{"compound": "alpha-Al2O3", "space_group": "R-3c", "system": "Te on O's site, charge 0, atom: O with 4 Al at 1.80 to 2.25 Å, 2.8 Å from the defect", "method": "r²SCAN ΔSCF", "remark": "such values missed their lab check", "core-level O 1s binding-energy shift (relative to the perfect crystal) [eV]": -0.77, "initial-state part of the O 1s shift (relative to the perfect crystal) [eV]": -0.48, "final-state (screening) part of the O 1s shift (relative to the perfect crystal) [eV]": -0.29}
{"compound": "amorphous In-Ga-Zn oxide (In:Ga:Zn = 2:1:1)", "system": "O atom (neighbours Ga at 1.90 Å (which has 4 O), In at 2.12 Å (5 O), In at 2.29 Å (6 O), In at 2.32 Å (5 O)), defect-free, quenched sample 5", "method": "HSE06 ΔSCF on r²SCAN geometries", "remark": "not checked against measurements; a learned potential made the glass", "core-level O 1s binding-energy shift (relative to its element's mean in the defect-free film) [eV]": 0.37}